Calculated properties

formula	space group	method	result	measured
BiTl3Se4	R-3m, #166	r2SCAN+rVV10	onset of interband transitions 0.46 eV; solar absorptance at zero transmittance 53 %; visible transmittance T_vis at a film thickness of 10 nm 23 %; hyperbolic window width 0.00 eV; mean imaginary dielectric constant ε₂ due to interband transitions at wavelengths of 800 to 2500 nm 13	-
Cu2La2CaO7	I4/mmm, #139	r2SCAN	ΔE_f -2.4 eV/atom	-
AlZn3Pd3	R-3m, #166	r2SCAN	bare conduction-electron plasma energy E_p 4.99 eV; smallest principal value of unscreened ħω_p 4.90 eV; lowest plasmon energy 12.85 eV; −ε′/ε″ (633 nm) 1.8; solar absorptance at zero transmittance 25 %; visible transmittance T_vis at a film thickness of 10 nm 46 %	-
Al6GaAuLa2	P4mm, #99	r2SCAN	electronic density of states at the Fermi level N(E_F) 0.25 per eV per atom	-
YbSn3	Pm-3m	r2SCAN	ΔE_f -0.4 eV/atom	formation enthalpy = -42.1 kcal/mol (AuCu3 type)
IrAg3F6	P2_1/c, #14	r2SCAN	volume 14 Å³ per atom	-
Sn2Ir3Sr	P6/mmm, #191	r2SCAN	calculated band gap E_g 0.0 eV	-
BaSr2RuO5	Immm	r2SCAN	V_zz(Ba) 14.8 ×10²¹ V/m²; Ba-site field-gradient asymmetry parameter 0.04; unsigned quadrupole coupling constant (QCC) of Ba 84.5 MHz; position of the highest-frequency peak in the barium NQR spectrum 42.3 MHz; V_zz(Sr) -6.32 ×10²¹ V/m²; Sr-site field-gradient asymmetry parameter 0.38	-
C4H6AgN3	I-42d, #122	r2SCAN+rVV10	effective mass of electrons 3.80 m_e	-
CuCaF4	Pnc2, #30	r2SCAN	magnetization 0.16 T	-
AuRb4BrCl2	I4/mmm, #139	r2SCAN+rVV10	electron effective mass for density of states calculations 3.4 m_e; effective density of states at the conduction band edge at 300 K 1.6e+20 cm^-3; gap to the next-higher conduction band 0.35 eV; m_h* 1.7 m_e; m_dh* 3.0 m_e; effective valence band density of states (300 K) 1.3e+20 cm^-3	-
VNaRbI6	P312, #149	r2SCAN+U+rVV10	V_zz(Rb) -0.50 ×10²¹ V/m²; Rb-site field-gradient asymmetry parameter 0.00; unsigned quadrupole coupling constant (QCC) of Rb 1.60 MHz; position of the highest-frequency peak in the rubidium NQR spectrum 0.800 MHz; V_zz(Na) 0.193 ×10²¹ V/m²; Na-site field-gradient asymmetry parameter 0.00	-